formula & space group & functional & calculated lowest direct band gap minus fundamental band gap from the optimally tuned hybrid [eV] \\
\hline
trigonal Ba2SeCl2 & P-3m1, #164 & an optimally tuned hybrid (PBE-based, with a spin-orbit correction) & 0.13 \\
tetragonal KInTe2 & I4/mcm, #140 & an optimally tuned hybrid (PBE-based, with a spin-orbit correction) & 0.41 \\